Q: What does LDA give for tetragonal AlW4B (space group I422) (remark: doubtful: it includes the strain energy of another functional's geometry)?
A: The alloy formation enthalpy from the I4/mcm parent compounds W2B and W2Al is 109.0 meV atom⁻¹.